Within r2SCAN+U, infinite-layer CaCuO2 is found to have a free path beyond which half of the heat is carried at 300 K by the Boltzmann equation in r2SCAN+U of 9.6 nm and a share of the heat-carrying phonons' scattering that is by four-phonon collisions at 300 K by the Boltzmann equation in r2SCAN+U of 15.0 %.

WSi2O6 (C2/c, No. 15) was studied in r2SCAN+U, where its free path beyond which half of the heat is carried at 300 K by the Boltzmann equation in r2SCAN+U equals 16.3 nm and its share of the heat-carrying phonons' scattering that is by four-phonon collisions at 300 K by the Boltzmann equation in r2SCAN+U equals 15.0 %.

Within r2SCAN+U, MoBO3 (P63/m, No. 176) is found to have a free path beyond which half of the heat is carried at 300 K by the Boltzmann equation in r2SCAN+U of 73.6 nm and a share of the heat-carrying phonons' scattering that is by four-phonon collisions at 300 K by the Boltzmann equation in r2SCAN+U of 12.3 %.

Ca2CuNi2V3O12 (Iba2, No. 45) was studied in r2SCAN+U, where its free path beyond which half of the heat is carried at 300 K by the Boltzmann equation in r2SCAN+U equals 21.7 nm and its share of the heat-carrying phonons' scattering that is by four-phonon collisions at 300 K by the Boltzmann equation in r2SCAN+U equals 10.0 %.

Ca2ZnFeSi4O12 (C2, No. 5) was studied in r2SCAN+U, where its free path beyond which half of the heat is carried at 300 K by the Boltzmann equation in r2SCAN+U equals 14.8 nm and its share of the heat-carrying phonons' scattering that is by four-phonon collisions at 300 K by the Boltzmann equation in r2SCAN+U equals 7.6 %.

Within r2SCAN+U, La7Mo7O30 (P-1, No. 2) is found to have a free path beyond which half of the heat is carried at 300 K by the Boltzmann equation in r2SCAN+U of 16.2 nm and a share of the heat-carrying phonons' scattering that is by four-phonon collisions at 300 K by the Boltzmann equation in r2SCAN+U of 6.3 %.

Within r2SCAN+U, V2SiO4 (Pmma) is found to have a free path beyond which half of the heat is carried at 300 K by the Boltzmann equation in r2SCAN+U of 104.8 nm and a share of the heat-carrying phonons' scattering that is by four-phonon collisions at 300 K by the Boltzmann equation in r2SCAN+U of 6.4 %.

Within r2SCAN+U, Mg7NiO8 (P4/mmm, No. 123) is found to have a free path beyond which half of the heat is carried at 300 K by the Boltzmann equation in r2SCAN+U of 193.5 nm and a share of the heat-carrying phonons' scattering that is by four-phonon collisions at 300 K by the Boltzmann equation in r2SCAN+U of 5.0 %.

Within r2SCAN+U, CoCrB2O6 (C2/c, No. 15) is found to have a free path beyond which half of the heat is carried at 300 K by the Boltzmann equation in r2SCAN+U of 136.2 nm and a share of the heat-carrying phonons' scattering that is by four-phonon collisions at 300 K by the Boltzmann equation in r2SCAN+U of 2.3 %.

Within r2SCAN+U, CaFeF5 (P21/c) is found to have a free path beyond which half of the heat is carried at 300 K by the Boltzmann equation in r2SCAN+U of 6.7 nm and a share of the heat-carrying phonons' scattering that is by four-phonon collisions at 300 K by the Boltzmann equation in r2SCAN+U of 26.0 %.

monoclinic WO2 (P21/c) was studied in r2SCAN+U, where its free path beyond which half of the heat is carried at 300 K by the Boltzmann equation in r2SCAN+U equals 59.1 nm and its share of the heat-carrying phonons' scattering that is by four-phonon collisions at 300 K by the Boltzmann equation in r2SCAN+U equals 3.6 %.

rhodonite (MnSiO3) was studied in r2SCAN+U, where its free path beyond which half of the heat is carried at 300 K by the Boltzmann equation in r2SCAN+U equals 12.4 nm and its share of the heat-carrying phonons' scattering that is by four-phonon collisions at 300 K by the Boltzmann equation in r2SCAN+U equals 11.0 %.

Within r2SCAN+U, BaCoTeO6 (P312, No. 149) is found to have a free path beyond which half of the heat is carried at 300 K by the Boltzmann equation in r2SCAN+U of 27.4 nm and a share of the heat-carrying phonons' scattering that is by four-phonon collisions at 300 K by the Boltzmann equation in r2SCAN+U of 3.0 %.

Within r2SCAN+U, CuAl2O4 (I41/amd, No. 141) is found to have a free path beyond which half of the heat is carried at 300 K by the Boltzmann equation in r2SCAN+U of 7.6 nm and a share of the heat-carrying phonons' scattering that is by four-phonon collisions at 300 K by the Boltzmann equation in r2SCAN+U of 13.1 %.

MgFeTi4O10 (Amm2, No. 38) was studied in r2SCAN+U, where its free path beyond which half of the heat is carried at 300 K by the Boltzmann equation in r2SCAN+U equals 58.7 nm, its share of the heat-carrying phonons' scattering that is by four-phonon collisions at 300 K by the Boltzmann equation in r2SCAN+U equals 6.9 % and its ratio of the lattice thermal conductivity to the linear expansion at 300 K in r2SCAN+U equals 1.23 MW/m.